First-principles data

Nb12Li11O36 (space group P1, triclinic) by r2SCAN meta-GGA (remark: the magnetic order is undecided) → maximum local magnetic moment 0.75 μB, magnetization 0.02 T, lowest energy among non-FM spin configurations, referenced to FM 0.0 meV per magnetic atom
MoCu2Br6 (space group C2/m, monoclinic) by r2SCAN+rVV10 → maximum local magnetic moment 2.08 μB, magnetization 0.00 T, magnitude of the spin polarization at the Fermi level 0.00 %, lowest energy among non-FM spin configurations, referenced to FM -17 meV per magnetic atom
TlMgBa3 (space group Pmc21, orthorhombic) by r2SCAN+rVV10 → maximum local magnetic moment 0.10 μB, magnetization 0.02 T, magnitude of the spin polarization at the Fermi level 14 %
Co5Fe (space group Cmmm, orthorhombic) by r2SCAN meta-GGA → maximum local magnetic moment 2.95 μB, magnetization 2.10 T, magnitude of the spin polarization at the Fermi level 55 %, lowest energy among non-FM spin configurations, referenced to FM 153 meV per magnetic atom
Re2Fe2Ca3O12 (space group P1, triclinic) by r2SCAN+U → maximum local magnetic moment 3.52 μB, magnetization 0.00 T, lowest energy among non-FM spin configurations, referenced to FM -6 meV per magnetic atom
TcGa7Cu8O16 (space group P1, triclinic) by r2SCAN meta-GGA (remark: the magnetic order is undecided) → maximum local magnetic moment 0.79 μB, magnetization 0.06 T, lowest energy among non-FM spin configurations, referenced to FM -2 meV per magnetic atom
V3Mn3Si2 (space group R32) by r2SCAN meta-GGA → maximum local magnetic moment 1.86 μB, magnetization 0.31 T, magnitude of the spin polarization at the Fermi level 26 %
Ga2MnI8 (space group C2/m, monoclinic) by r2SCAN+U+rVV10 → maximum local magnetic moment 4.62 μB, magnetization 0.00 T, lowest energy among non-FM spin configurations, referenced to FM -1 meV per magnetic atom
ZrGdSb (space group I4/mmm, tetragonal) by r2SCAN meta-GGA (remark: the magnetic order is undecided) → maximum local magnetic moment 7.30 μB, magnetization 0.00 T, magnitude of the spin polarization at the Fermi level 0.00 %, lowest energy among non-FM spin configurations, referenced to FM 0.0 meV per magnetic atom
RuMn2Ge (space group I-4m2, tetragonal) by r2SCAN meta-GGA → maximum local magnetic moment 3.57 μB, magnetization 0.00 T, magnitude of the spin polarization at the Fermi level 82 %, lowest energy among non-FM spin configurations, referenced to FM -252 meV per magnetic atom
PtLa3Ge3 (space group Imm2, orthorhombic) by r2SCAN meta-GGA (remark: the magnetic order is undecided) → maximum local magnetic moment 0.10 μB, magnetization 0.04 T, magnitude of the spin polarization at the Fermi level 30 %
VSc3O6 (space group Ibca, orthorhombic) by r2SCAN+U (remark: the magnetic order is undecided) → maximum local magnetic moment 1.55 μB, magnetization 0.00 T, lowest energy among non-FM spin configurations, referenced to FM -0.3 meV per magnetic atom
Zn8Ga15RuO32 (space group R-3m) by r2SCANh (remark: the magnetic order is undecided) → maximum local magnetic moment 0.67 μB, magnetization 0.02 T
MnPd5Si (space group P4/mmm) by r2SCAN meta-GGA (remark: the magnetic order is undecided) → maximum local magnetic moment 4.19 μB, magnetization 0.00 T, magnitude of the spin polarization at the Fermi level 0.00 %, lowest energy among non-FM spin configurations, referenced to FM -2 meV per magnetic atom
Ni2Co (space group Immm, orthorhombic) by r2SCAN meta-GGA → maximum local magnetic moment 2.03 μB, magnetization 1.21 T, magnitude of the spin polarization at the Fermi level 64 %, lowest energy among non-FM spin configurations, referenced to FM 91 meV per magnetic atom
Sn4FeLa2 (space group Amm2, orthorhombic) by r2SCAN meta-GGA → maximum local magnetic moment 2.65 μB, magnetization 0.00 T, magnitude of the spin polarization at the Fermi level 0.00 %, lowest energy among non-FM spin configurations, referenced to FM -18 meV per magnetic atom